Calculated properties

* cubic TiC (Fm-3m), interstitial fluorine (F_i), energetically most favorable site, F from gaseous F2 dislodges C and takes its place, 6 Ti and 1 C around F, host C moved off regular sites: DFT (r2SCAN) (remark: not checked against measurements) E_sol (no ZPE) -0.91 eV, heat of solution with zero-point correction -0.88 eV
* hexagonal Ti5Si3 (P6_3/mcm), niobium at the titanium position (NbTi), lowest-energy inequivalent site, rich limits bounded by the elemental phases or spontaneous vacancy formation, competing compounds not considered: optB86b-vdW on r2SCAN geometries (remark: not checked against measurements) heat of solution of bulk niobium at the Ti-rich limit 0.26 eV, heat of solution of bulk niobium at the Si-rich limit -0.98 eV
* cubic Mo3Si (Pm-3n), ruthenium at the molybdenum position (RuMo): PBEsol on r2SCAN geometries (remark: not checked against measurements) solution energy of Ru relative to bulk Ru and bulk Mo 0.58 eV
* orthorhombic MoN (Pnma), beryllium at the nitrogen position (BeN), chemical potentials bounded by the elemental phases or spontaneous vacancy formation, competing compounds not considered: optB86b-vdW on r2SCAN geometries (remark: not checked against measurements; the perfect host can distort, which makes this less sure) heat of solution of bulk beryllium at the Mo-rich limit 1.76 eV, heat of solution of bulk beryllium at the N-rich limit 2.83 eV